DFT results

According to a mean-field microkinetic model on optB88-vdW//rev-vdW-DF2 (worse than guessing on published processes), thermal atomic layer deposition of Mo on Mo(110) from Mo(CH2CHCHCH2)3 and HCOOH, with Mo(CH2CHCHCH2)3 dosed first (doses: 10 Pa for 2 s then 100 Pa for 10 s, with 5 s purges) (remark: this model missed its lab check; the precursor already loosens a ligand as it lands; the model has no sink for the precursor's carbon, so any that stays limits growth; saturation is unsure, as dense layers rebuild the surface; no growth of Mo, with solid C favoured; that may be false, as this functional puts deposition too far uphill) has a net Mo gain per ALD cycle at a substrate temperature of 200 °C of 0.00 atoms/nm², a net Mo gain per ALD cycle at a substrate temperature of 300 °C of 0.00 atoms/nm² and a net Mo gain per ALD cycle at a substrate temperature of 400 °C of 0.00 atoms/nm².
At the a mean-field microkinetic model on rev-vdW-DF2 (worse than guessing on published processes) level, thermal-mode ALD of MoSi2, step 1 MoO2Cl2, step 2 SiH2I2, on the Si-terminated tetragonal MoSi2(112) growth surface (doses: 10 Pa for 2 s then 100 Pa for 10 s, with 5 s purges) (remark: this model missed its lab check; some by-products' volatility is assumed; saturation is unsure, as dense layers rebuild the surface; no growth of MoSi2, with solid SiO2 favoured; that may be false, as this functional puts deposition too far uphill) shows a net Mo gain per ALD cycle at a substrate temperature of 100 °C of 0.00 atoms/nm², a net Si gain per ALD cycle at a substrate temperature of 100 °C of 0.00 atoms/nm², a net Mo gain per ALD cycle at a substrate temperature of 400 °C of 0.00 atoms/nm² and a net Si gain per ALD cycle at a substrate temperature of 400 °C of 0.00 atoms/nm².